DFT (r2SCAN) predicts that Ni2HfZrS6 (nickel hafnium zirconium sulfide) in P312 has a largest atomic moment of 1.37 μB, a magnetisation of 0.00 T and a lead of parallel spins over the best other order of -93 meV per magnetic atom.